Calculated properties

With non-spin-polarized r2SCAN+rVV10//rev-vdW-DF2 in VASP, we obtain for cyclo[CH(O)CH₂CH₂CHCHCH₂CH₂CH]* → cod* + O* on Ru(0001) (cod: 1,5-cyclooctadiene) (remark: the same calculation in rev-vdW-DF2 missed its lab check; these minima needn't be the lowest) a forward barrier from the local minimum just before the transition state of 0.440 eV and a reverse barrier from the local minimum just after the transition state of 1.567 eV.
With non-spin-polarized r2SCAN+rVV10//rev-vdW-DF2, we obtain for the loss of one Cl atom from adsorbed AlCl₃ to the Mo(111) surface, leaving AlCl₂* and Cl* (remark: the same calculation in rev-vdW-DF2 missed its lab check; these minima needn't be the lowest) a forward barrier from the local minimum just before the transition state of 0.294 eV and a reverse barrier from the local minimum just after the transition state of 0.300 eV.
With non-spin-polarized r2SCAN+rVV10//rev-vdW-DF2, we obtain for the reaction NH* + O* → OH* + N* on Rh(111) (remark: the same calculation in rev-vdW-DF2 missed its lab check; these minima needn't be the lowest) a forward barrier from the local minimum just before the transition state of 1.465 eV and a reverse barrier from the local minimum just after the transition state of 1.036 eV.